Computed values

r2SCAN meta-GGA predicts that an O vacancy near the interface of amorphous Al2O3 on amorphous InGa3Zn2O8 (4.0 Å into the amorphous InGa3Zn2O8 from interface 1, at a site bonded to 2 Ga + 1 In) (remark: one site in one model; a metastable level in HSE06; the glass itself may hold the carrier; a nearby site is lower; a lower state of another sort isn't counted; not converged with the cell's size; a lower structure may be missing; the same calculation in HSE06 missed its lab check) has a transition level above valence band of amorphous InGa3Zn2O8 (+2/+1) of 1.71 eV. TASK predicts that vacant O site near the boundary between non-crystalline HfO₂ and non-crystalline InGa₃Zn₂O₈ (mixed Ga/In/Zn coordination (2/1/1), 1.7 Å inside a-InGa₃Zn₂O₈ from interface 2) (remark: one site in one model; a metastable level in HSE06; includes a wider rearrangement of the stack; not converged with the cell's size; the same calculation in HSE06 missed its lab check) has a transition level above valence band of amorphous InGa3Zn2O8 (+1/0) of 1.00 eV.